Computed values

Compound  System  Functional  Remark  Bader charge of the attacked B [e]  Bader charge of the leaving N [e]  Bader charge of the molecule's F [e]  Bader charge of the transferred H [e]
amorphous SiBCN with 8% H (modelled as Si28B24N54C8H10)  reaction B-N + HF → B-F + H-N of one molecule with one B-N bond, at one 1.45 Å bond picked for a low transition state and for a low product, with the attacked B bonded to 3 N, and the leaving N to 1 H and 2 B at angles of 104° and 118° to the bond, at the transition state  r²SCAN+rVV10  the glass is a bond-switching model; the highest of 2 saddles; the attacked bond doesn't fully break  2.28  -1.99  -0.79  0.71